Simulation summary

At the GGA-PBEsol level, Ca$_2$YSbO$_6$ (R3) shows a bulk modulus of 139 GPa. At the GGA-PBEsol level, PbRhTiLi (F$\bar{4}$3m) shows a lowest optical phonon at the zone centre (negative if imaginary) of 164.5 cm⁻¹, a mean electronic relative permittivity of 22.79, a long-wavelength refractive index (mean over directions) of 4.774 and a birefringence (extraordinary less ordinary index) of 0.000. At the MACE-MPA-0 (machine-learned potential) level, Zn$_2$NiCuSr (Cmcm) shows a volume of 18.9 Å³ per atom. According to GGA-PBEsol, Ti2N2O (I4/mmm) (remark: doubtful) has a static permittivity of 32.3. According to GGA-PBEsol, FeMn$_5$ (P$\bar{6}$2m) has a lowest optical phonon at the zone centre (negative if imaginary) of 132.5 cm⁻¹. According to GGA-PBEsol, SrZn$_2$GeSi (I4mm) has a density of states within about 0.2 eV of the Fermi level of 0.208 states/eV per atom, a Drude plasma energy (mean over directions) of 4.018 eV, a Drude plasma energy (in the basal plane) of 4.387 eV, a Drude plasma energy (along c) of 3.152 eV, a resistivity times mean free path, ρλ (mean over directions) of 25.36 10⁻¹⁶ Ω m² and a resistivity times mean free path, ρλ (in the basal plane) of 21.98 10⁻¹⁶ Ω m². According to r2SCAN+SOC, Zn$_3$La$_3$Si$_2$Ge (R32) has a volume of 22.8 Å³ per atom. At the PET-OMat-S (machine-learned potential) level, tantalum monocarbide (TaC) (P$\bar{6}$2m) (using the TaN cell parameters) (remark: without LO-TO splitting) shows a top optical phonon of 815 cm⁻¹.